At the r2SCAN with hybrid band edges level, amorphous Y0.6Be0.4O1.3 on 4H-SiC (remark: a learned potential made the glass) shows a VBO (barrier for holes) of 2.314 eV.